Calculated properties

1. orthorhombic HfPd<sub>6</sub>Zn<sub>5</sub>(010) slab [Cmmm, #65], film thickness 6.0 Å: HSE06 theoretical band gap 0.00 eV
2. PdAuSn<sub>6</sub>Sb<sub>2</sub>, slab model of the (100) surface, about 12 Å thick, orientation given in the ordered crystal's axes, with lead in place of the outermost tin: HSE06 theoretical band gap 0.00 eV
3. half-Heusler HfRhAs(110) slab, film thickness 12.7 Å: HSE06 theoretical band gap 0.35 eV
4. trigonal CaIn<sub>2</sub>Ge<sub>2</sub>(11-20) slab [P-3m1, #164], film thickness 6.6 Å: PBEsol theoretical band gap 0.00 eV